DFT results

When an atomically thin sheet of GaTe (gallium telluride) is calculated with CHGNet 0.3.0 (machine-learned potential), the lowest optical phonon at the zone centre (negative if imaginary) is 11.65 cm⁻¹.

We ran PBE+D3 on GaIn2P3 (#44) and found that its hole mass (harmonic mean over directions) is 0.134 m_e.